Simulation summary

PET-OMAD-S (machine-learned potential) predicts that V2ZrScP2 (I4mm, #107) has a lowest Γ-point phonon frequency excluding acoustic modes (imaginary reported as negative) of 166.2 cm⁻¹. DFT-PBEsol predicts that Ag2NaRbSe2 (P-3m1, #164) has a compression modulus of 33 GPa. PET-MAD-S 1.6 (machine-learned potential) gives Si4GeSn3 (P2, #3) a formation enthalpy of 0.14 eV/atom. PET-MAD-S 1.6+D3(BJ) (machine-learned potential) predicts that W3MoS3Se5 (P3m1) (at 4.5 GPa) has a lowest Γ-point phonon frequency excluding acoustic modes (imaginary reported as negative) of 14.09 cm⁻¹.